Calculated properties

When a two-dimensional (2D) nanosheet of MgMn2Cl6 (C2/m, No. 12) (2-layer slab) is calculated with vdW-DF2 (remark: not the ground state), the cleavage energy is 0.21 J/m².
When a sheet of W2Mo3S9Se (Cm) (2 layers) is calculated with PET-OMat-S+D3(BJ) (machine-learned potential), the cleavage energy is 0.51 J/m².
We ran PET-MAD-S 1.6+D3(BJ) (machine-learned potential) on a two-dimensional (2D) nanosheet of MgTe (magnesium telluride) (R-3m, No. 166) (3-layer slab) and found that its cleavage energy is 0.21 J/m².
We ran r2SCAN+D3(BJ) on a two-dimensional (2D) nanosheet of ordered WS1.5Te0.5 (Cm, No. 8) (thickness 1 layer) and found that its cleavage energy is 0.46 J/m².
We ran HSE06+D3 on a two-dimensional (2D) nanosheet of ordered Hf0.8Zr0.2S1.6Te0.4 (C2/m, No. 12) (thickness 1 layer) and found that its cleavage energy is 0.20 J/m².
When a two-dimensional (2D) nanosheet of WSnS4 (Pmmn, No. 59) (thickness 1 layer) is calculated with r2SCAN+rVV10, the cleavage energy is 0.35 J/m².
We ran HSE06+D3 on a two-dimensional (2D) nanosheet of Y2GeCl2 (R-3m, No. 166) (3-layer slab) and found that its cleavage energy is 0.17 J/m².
When a two-dimensional (2D) nanosheet of TaMn2S6 (C2/m, No. 12) (thickness 1 layer) is calculated with r2SCAN+rVV10, the cleavage energy is 0.33 J/m².
We ran r2SCAN+D3(BJ) on a sheet of CdSbI (P21/m) (2 layers) and found that its cleavage energy is 0.19 J/m².
When a sheet of Sb3Se4 (R-3m) (1 layer) is calculated with r2SCAN+D3(BJ), the cleavage energy is 0.32 J/m².
We ran r2SCAN+D3(BJ) on a two-dimensional (2D) nanosheet of HfZrSnSe6 (R3, No. 146) (2-layer slab) and found that its cleavage energy is 0.33 J/m².
We ran rev-vdW-DF2 on a two-dimensional (2D) nanosheet of VS2 (vanadium(IV) sulfide) (Cmce, No. 64) (thickness 1 layer) and found that its cleavage energy is 0.42 J/m².
When a sheet of In2TeS (R3m) (3 layers) is calculated with HSE06+D3, the cleavage energy is 0.20 J/m².
When a sheet of NbMoSe4 (C2/m) (3 layers) is calculated with rVV10, the cleavage energy is 0.52 J/m².
When a two-dimensional (2D) nanosheet of CoTeI (Pmmn, No. 59) (3-layer slab) is calculated with rVV10, the cleavage energy is 0.42 J/m².
We ran r2SCAN+D3(BJ) on a sheet of ZrSnS2Te2 (Pm) (2 layers) (remark: doubtful) and found that its cleavage energy is 0.34 J/m².